crystal	case	theory	result
intermediate in the aqueous cleavage of the Si-O bond of Si(OH)2F-OH by HO2⁻ (keeping its O-O bond)	3 further explicit waters, etchant at 1 mol/L, associative path; at this point: adduct	ωB97M-V/SMD//B3LYP-D4	Si-O Wiberg bond order (bond to the leaving group) 0.69; q_IAO(central Si) 1.90 e; leaving O atom charge (IAO) -0.94 e
intermediate in the aqueous cleavage of the Si-O bond of Si(OH)3-OH by acid hydrolysis with H3O⁺	4 further explicit waters, etchant at 1 mol/L, associative path; at this point: adduct	ωB97M-V/SMD//B3LYP-D4	Si-O Wiberg bond order (bond to the leaving group) 0.43; q_IAO(central Si) 1.90 e; leaving O atom charge (IAO) -0.71 e
intermediate in the aqueous cleavage of the Si-O bond of Si(CH2CH2CF3)(OH)2-OSiH3 (a cluster model of a low-k film or a silane's monolayer) by HF2⁻	3 further explicit waters, etchant at 1 mol/L, associative path; at this point: adduct	ωB97M-V/SMD//B3LYP-D4	Si-O Wiberg bond order (bond to the leaving group) 0.49; q_IAO(central Si) 1.82 e; leaving O atom charge (IAO) -1.02 e; Wiberg index of the Si–F bond just formed 0.47
the third transition state in the aqueous cleavage of the Si-O bond of Si(OSi(OH)3)2F-OSi(OH)3 (a cluster model of SiO2) by OH⁻	3 further explicit waters, etchant at 1 mol/L, associative path; at this point: Si-O breaks	ωB97M-V/SMD//B3LYP-D4	Si-O Wiberg bond order (bond to the leaving group) 0.23; q_IAO(central Si) 1.95 e; leaving O atom charge (IAO) -1.02 e
second transition state in the aqueous cleavage of the Si-O bond of Si(OH)3-OAl(OH)2(H2O) (a cluster model of a silicate of Al) by HF with H3O⁺	3 further explicit waters, etchant at 1 mol/L, its parts already together, associative path; at this point: 2 H transfers	ωB97M-V/SMD//B3LYP-D4	Si-O Wiberg bond order (bond to the leaving group) 0.58; q_IAO(central Si) 1.91 e; leaving O atom charge (IAO) -1.00 e
the intermediate in the aqueous cleavage of the Si-O bond of Si(OSiH3)2F-OSiH3 (a cluster model of SiO2) by water (helped by acetic acid)	3 further explicit waters, etchant at 1 mol/L, associative path; at this point: adduct	ωB97M-V/SMD//B3LYP-D4	Si-O Wiberg bond order (bond to the leaving group) 0.68; q_IAO(central Si) 1.91 e; leaving O atom charge (IAO) -1.00 e
the second transition state in the aqueous cleavage of the Si-O bond of SiF3-OSi(CH3)3 (a cluster model of a silylated oxide or low-k film) by water	3 further explicit waters, in pure water, associative path; at this point: H transfer	ωB97M-V/SMD//B3LYP-D4	Si-O Wiberg bond order (bond to the leaving group) 0.72; q_IAO(central Si) 2.01 e; leaving O atom charge (IAO) -1.01 e
the first transition state in the aqueous cleavage of the Si-O bond of Si(OH)2F-OSi(OH)3 (a cluster model of SiO2) by HF2⁻	4 further explicit waters, etchant at 1 mol/L, associative path; at this point: Si-F forms and H transfer	ωB97M-V/SMD//B3LYP-D4	Si-O Wiberg bond order (bond to the leaving group) 0.70; q_IAO(central Si) 1.97 e; leaving O atom charge (IAO) -1.02 e; Wiberg index of the developing Si···F bond 0.19
the first intermediate in the aqueous cleavage of the Si-O bond of Si(OSiH3)3-OSiH3 (a cluster model of SiO2) by H2F3⁻	3 further explicit waters, etchant at 1 mol/L, associative path; at this point: adduct	ωB97M-V/SMD//B3LYP-D4	Si-O Wiberg bond order (bond to the leaving group) 0.54; q_IAO(central Si) 1.88 e; leaving O atom charge (IAO) -1.00 e; Wiberg index of the Si–F bond just formed 0.44
the third transition state in the aqueous cleavage of the Si-O bond of Si(OH)3-OH by H3PO4	1 further explicit water, etchant at 1 mol/L, associative path; at this point: Si-O breaks	ωB97M-V/SMD//B3LYP-D4	Si-O Wiberg bond order (bond to the leaving group) 0.19; q_IAO(central Si) 1.92 e; leaving O atom charge (IAO) -0.72 e
third transition state in the aqueous cleavage of the Si-O bond of SiF3-OGa(OH)2(H2O) (a cluster model of a silicate of Ga) by HF2⁻	3 further explicit waters, etchant at 1 mol/L, associative path; at this point: Si-F forms and H transfer	ωB97M-V/SMD//B3LYP-D4	Si-O Wiberg bond order (bond to the leaving group) 0.57; q_IAO(central Si) 2.06 e; leaving O atom charge (IAO) -0.84 e; Wiberg index of the developing Si···F bond 0.06
second transition state in the aqueous cleavage of the Si-O bond of Si(OSiH3)2(OH)-OH (a cluster model of SiO2) by HF with HCl	3 further explicit waters, etchant at 1 mol/L, its parts already together, associative path; at this point: Si-O breaks	ωB97M-V/SMD//B3LYP-D4	Si-O Wiberg bond order (bond to the leaving group) 0.20; q_IAO(central Si) 1.97 e; leaving O atom charge (IAO) -0.74 e
fourth transition state in the aqueous cleavage of the Si-O bond of Si(OH)F2-OSi(OH)3 (a cluster model of SiO2) by F⁻ with NH4⁺	3 further explicit waters, etchant at 1 mol/L, its parts already together, associative path; at this point: Si-O breaks	ωB97M-V/SMD//B3LYP-D4	Si-O Wiberg bond order (bond to the leaving group) 0.25; q_IAO(central Si) 1.95 e; leaving O atom charge (IAO) -0.86 e
first intermediate in the aqueous cleavage of the Si-O bond of Si(OSi(OH)3)F2-OSi(OH)3 (a cluster model of SiO2) by HF2⁻	3 further explicit waters, etchant at 1 mol/L, associative path; at this point: adduct	ωB97M-V/SMD//B3LYP-D4	Si-O Wiberg bond order (bond to the leaving group) 0.66; q_IAO(central Si) 2.01 e; leaving O atom charge (IAO) -1.02 e
second transition state in the aqueous cleavage of the Si-O bond of Si(NH2)(OH)2-OSiH3 (a cluster model of silicon oxynitride) by H3PO4 with H3O⁺	3 further explicit waters, etchant at 1 mol/L, its parts already together, associative path; at this point: Si-O forms	ωB97M-V/SMD//B3LYP-D4	Si-O Wiberg bond order (bond to the leaving group) 0.66; q_IAO(central Si) 1.83 e; leaving O atom charge (IAO) -1.03 e; Wiberg index of the developing Si···O bond 0.18
second intermediate in the aqueous cleavage of the Si-O bond of Si(CH3)(OH)2-OSiH3 (a cluster model of a low-k organosilicate) by HF	4 further explicit waters, etchant at 1 mol/L, associative path; at this point: adduct	ωB97M-V/SMD//B3LYP-D4	Si-O Wiberg bond order (bond to the leaving group) 0.33; q_IAO(central Si) 1.84 e; leaving O atom charge (IAO) -0.86 e; Wiberg index of the Si–F bond just formed 0.52